BN (F-43m), gold-on-boron substitution (AuB) / r2SCAN / Au–N nearest-neighbour bond length for charge +2: 1.90 Å / Au dopant offset from the lattice site at q = +2: 0.01 Å / Au–N nearest-neighbour bond length for charge +1: 1.92 Å / Au dopant offset from the lattice site at q = +1: 0.02 Å / Au–N nearest-neighbour bond length for charge 0: 1.92 Å / Au dopant offset from the lattice site at q = 0: 0.09 Å
Si2CN4 (Aea2), gold-on-carbon substitution (AuC) / DD-RSH-CAM / Au–N nearest-neighbour bond length for charge 0: 1.84 Å / Au dopant offset from the lattice site at q = 0: 0.49 Å / Au–N nearest-neighbour bond length for charge -1: 1.85 Å / Au dopant offset from the lattice site at q = -1: 0.60 Å / Au–N nearest-neighbour bond length for charge -2: 1.91 Å / Au dopant offset from the lattice site at q = -2: 0.58 Å